r²SCAN+rVV10 gives AgMnIn2Te4 (Fmm2) a nearest neighbours (Mn–Te) of 2.71 Å, a nearest neighbours (Ag–Te) of 2.79 Å and a nearest neighbours (In–Te) of 2.85 Å. r²SCAN+U predicts that CaCoF6 (R-3) has an electron mass (in the ab plane) of 11 m_e and an electron mass (along c) of 12 m_e. r2SCAN predicts that SnCuNi<sub>14</sub> (Amm2, no. 38) has a magnetisation of 0.57 T and a spin polarisation at Fermi level of -72 %. r²SCAN+rVV10 predicts that NaCaScBr6 (P-31c) has a quadrupole coupling size (Ca) of 0.595 MHz, a highest NQR line (Ca) of 0.128 MHz, a field gradient Vzz (Sc) of -0.153 ×10²¹ V/m², a field gradient's asymmetry (Sc) of 0.00, a quadrupole coupling size (Sc) of 0.814 MHz and a highest NQR line (Sc) of 0.174 MHz. r2SCAN gives Pd<sub>2</sub>Co<sub>3</sub>CuSe<sub>8</sub> (R3m, no. 160) a nearest neighbours (Co–Se) of 2.36 Å, a nearest neighbours (Cu–Se) of 2.39 Å and a nearest neighbours (Pd–Se) of 2.43 Å. r2SCAN predicts that InZn<sub>4</sub>Cu<sub>15</sub> (P4/mmm, no. 123) has a mean Bader charge (Cu) of -0.09 e, a mean Bader charge (Zn) of 0.23 e and a mean Bader charge (In) of 0.37 e. r²SCAN+rVV10 gives AuRb<sub>6</sub>H<sub>3</sub>Cl<sub>2</sub> (C2/m, no. 12) a nearest neighbours (Rb–H) of 2.99 Å, a nearest neighbours (Rb–Cl) of 3.25 Å and a nearest neighbours (Rb–Au) of 3.33 Å. r2SCAN gives Cu<sub>2</sub>Mg<sub>4</sub>Sr (P4<sub>2</sub>/mnm, no. 136) an energy of formation of -0.1 eV/atom. r2SCAN predicts that UPa<sub>2</sub>O<sub>7</sub> (R-3m, no. 166) has a magnetisation of 0.17 T. r²SCAN+rVV10 gives EuOBr (P4/nmm, no. 129) a net moment of 2.0 μB/atom. r2SCAN predicts that Ga<sub>9</sub>Au<sub>2</sub>Y<sub>3</sub> (Immm, no. 71) has an electrons per atom (filled shells, Ga 4p) of 2.2 and a band centre from the Fermi level (filled shells, Ga 4p) of -3.86 eV. r2SCAN predicts that Rb2KYF6 (P21/c) has a shear modulus of 13.1 GPa, a Young's modulus of 34.9 GPa, a Poisson ratio of 0.33, a density of 3.47 g/cm³, a hydrostatic bulk modulus of 34.4 GPa and a universal anisotropy index of 0.43.